DFT results

With harmonic transition-state theory on r2SCAN+rVV10//rev-vdW-DF2, we obtain for the reaction Ir(CH2CHCHCH2)(Cp)* → Ir(CH2CHCCH2)(Cp)* + H* on Ir(111) precovered with 5.6 CO per nm² (periodic surface cell of 1.61 square nanometres) (remark: the same calculation in rev-vdW-DF2 missed its lab check on clean surfaces' barriers; the barrier may be too low, as DFT didn't follow the whole path; the saddle is mainly another motion than the bond's breaking; may be too fast, as any rise to the separated fragments isn't counted) a log10 of the forward rate constant in s⁻¹ at 200 °C of 11.0, a log10 of the forward rate constant in s⁻¹ at 300 °C of 11.3 and a log10 of the forward rate constant in s⁻¹ at 400 °C of 11.6.

Calculations on the reaction Al(CH3)3Cl* → Al(CH3)2Cl* + CH3* on Rh(100) with harmonic transition-state theory on rev-vdW-DF2 (remark: this method missed its lab check on barriers; further bonds break past the saddle) yield a log10 of the forward rate constant in s⁻¹ at 200 °C of 11.8, a log10 of the forward rate constant in s⁻¹ at 300 °C of 12.0, a log10 of the forward rate constant in s⁻¹ at 400 °C of 12.1 and a log10 of the reverse rate constant in s⁻¹ at 300 °C, per site at unit coverages of 0.6.

With harmonic transition-state theory on rev-vdW-DF2, we obtain for CH3CH2OH* dissociation to CH2CH2OH* + H* on CH2CHCH2/Mo(110) with 2.7 CH2CHCH2 species/nm² (periodic surface cell of 1.12 square nanometres) (remark: this method missed its lab check on clean surfaces' barriers) a log10 of the forward rate constant in s⁻¹ at 200 °C of 6.5, a log10 of the forward rate constant in s⁻¹ at 300 °C of 7.5, a log10 of the forward rate constant in s⁻¹ at 400 °C of 8.3 and a log10 of the reverse rate constant in s⁻¹ at 300 °C, per site at unit coverages of 4.1.

With harmonic transition-state theory on optB88-vdW//rev-vdW-DF2, we obtain for HCOOH* → COOH* + H* on Ru(0001) already carrying 5.9 × 10¹⁴ O adatoms/cm² (periodic surface cell of 1.02 square nanometres) (remark: the same calculation in rev-vdW-DF2 missed its lab check on clean surfaces' barriers; the barrier may be too high, as the path starts above the reactants' lowest state) a log10 of the forward rate constant in s⁻¹ at 200 °C of 3.1, a log10 of the forward rate constant in s⁻¹ at 300 °C of 4.7, a log10 of the forward rate constant in s⁻¹ at 400 °C of 5.9 and a log10 of the reverse rate constant in s⁻¹ at 300 °C, per site at unit coverages of 5.1.